Calculated properties

α-cristobalite SiO2(101) with 4.9 single silanols per nm², band of the Si-O stretch of OH bonded to Si (the lower in wavenumber of 2 such; one mode per cell) at the reacting site after the step O-SiMe3* + SiH(NMe2)3 → O-SiH(NMe2)2* + SiMe3(NMe2) (earlier: SiMe3(NMe2) binds at O-H and loses NMe2 as HNMe2), 1.6 nm² cell / r2SCAN+rVV10 (remark: not checked against measurements; the product may have lower forms) / IR intensity per cell with the field normal to the surface 39 km/mol
pristine Ir(111), band of the C-C stretch of CH3 bonded to C (2 modes per cell) at the reacting site before the step ZnEt* → Zn* + Et* (earlier: ZnEt2 dissociates at its bond to Et), simulation cell of 1.0 nm² / DFT (PBEsol) (remark: not checked against measurements) / IR intensity per cell with the field normal to the surface 5.5 km/mol
β-phase Si3N4 (0001) surface with areal densities of 6.0 NH2/nm² and 6.0 NH/nm², band of the rock of NH2 bonded to Si (the highest in wavenumber of 3 such; one mode per cell) at the reacting site after the step N-H* + Hf(NMe2)4 → N-Hf(NMe2)3* + HNMe2, simulation cell of 1.5 nm² / r2SCAN+rVV10 (remark: not checked against measurements; the product may have lower forms) / IR intensity per cell with the field normal to the surface 8.3 km/mol
bare Mo(110), band of the C-C stretch of CH3 bonded to C (mixed with the rock of CH2 bonded to C and Ru; the higher in wavenumber of 2 such; one mode per cell) at the reacting site after the step Ru(dmbd)(CO)3 → Ru(dmbd)(CO)2* + CO* (dmbd = 2,3-dimethylbutadiene), 1.1 nm² cell / rev-vdW-DF2 (remark: not checked against measurements; the product may have lower forms) / IR intensity per cell with the field normal to the surface 0.0 km/mol
bare silicon (001) surface with a 2×1 reconstruction, band of the Sn-H stretch of SnH bonded to three Si (one mode per cell) at the reacting site after the step AsH3(g) → AsH2* + H* (at the two atoms of one dimer (bare Si and bare Sn)), simulation cell of 2.4 nm² / DFT (PBEsol) (remark: not checked against measurements; the product may have lower forms; rough, from few k-points) / infrared intensity per cell, sum of the two in-plane polarizations 85 km/mol
hydroxylated m-HfO2(-111) (2.3 terminal OH and 2.3 μ-OH per nm²), band of the bend of OH bonded to two Hf (the lower in wavenumber of 2 such; one mode per cell) at the reacting site before the step O-H* + AlEt3 → O-AlEt2* + C2H6, simulation cell of 1.3 nm² / DFT (PBEsol) (remark: not checked against measurements; rough, from few k-points) / infrared intensity per cell, sum of the two in-plane polarizations 150 km/mol
Ru(0001) with a (2×2) O adlayer at quarter-monolayer coverage in hcp hollows, band of the rock of CH3 bonded to three Ru (the higher in wavenumber of 2 such; one mode per cell) at the reacting site after the step AlMe3 → AlMe2* + Me*, simulation cell of 1.0 nm² / rev-vdW-DF2 (remark: not checked against measurements; the product may have lower forms) / IR intensity per cell with the field normal to the surface 0.2 km/mol
pristine Cu(110), band of the umbrella of CH3 bonded to N (mixed with the antisymmetric deformation of CH3 bonded to Si; 2 modes per cell) at the reacting site after the step SiMe3(NMe2) → SiMe3* + NMe2*, simulation cell of 1.1 nm² / r2SCAN+rVV10 (remark: not checked against measurements; the product may have lower forms) / IR intensity per cell with the field normal to the surface 0.5 km/mol
amorphous InGaZnO4 surface with 6.9 OH groups per nm², band of the bend of OH bonded to two Zn (the higher in wavenumber of 2 such; one mode per cell) at the reacting site before the step O-H* + O-ZnEt* → (O)2Zn* + C2H6 (earlier: ZnEt2 binds at O-H and loses Et as C2H6), simulation cell of 1.2 nm² / DFT (PBEsol) (remark: not checked against measurements; one small patch, and a learned potential made the glass) / IR intensity per cell with the field normal to the surface 0.2 km/mol
bare germanium (001) surface with a 2×1 reconstruction, band of the bend of SiH bonded to two Cl and Ge (the higher in wavenumber of 2 such; one mode per cell) at the reacting site after the step SiH2Cl2(g) → SiHCl2* + H* (at the two atoms of one dimer (bare Ge and bare Ge)), simulation cell of 2.6 nm² / r2SCAN+rVV10 (remark: not checked against measurements; the product may have lower forms) / IR intensity per cell with the field normal to the surface 0.0 km/mol
bare α-Al2O3(0001), band of the Hf-Cl stretch of Cl bonded to Hf (mixed with the motion of the slab's own bonds; 2 modes per cell) at the reacting site after the step HfCl4 → HfCl3* + Cl*, 1.4 nm² cell / DFT (PBEsol) (remark: not checked against measurements; other bonds also changed, which the equation doesn't show; the product may have lower forms; less sure, as it couples to atoms that were held) / IR intensity per cell with the field normal to the surface 20 km/mol
4H-SiC(0001) surface with each topmost Si atom terminated by one OH group, band of the bend of OH bonded to Si (mixed with the Si-O stretch of OH bonded to Si; motion of the slab's own bonds; 7 modes per cell) at the reacting site after the step O-H* + HfCl4 → O-HfCl3* + HCl, simulation cell of 1.0 nm² / DFT (PBEsol) (remark: not checked against measurements; an idealized termination; the product may have lower forms) / IR intensity per cell with the field normal to the surface 73 km/mol